Lu₂VMnC₃ (Cm, #8) (element: Mn) was studied in r²SCAN, where its field gradient Vzz at Mn equals -6.63 10²¹ V/m², its asymmetry η of the gradient at Mn equals 0.05, its quadrupole coupling of ⁵⁵Mn equals 52.93 MHz and its frequency of ⁵⁵Mn's highest NQR line equals 15.87 MHz.